According to DD-r2SCANH with spin-orbit coupling, LiY2CuSe4 (P2/m) has a calculated electronic band gap of 2.13 eV.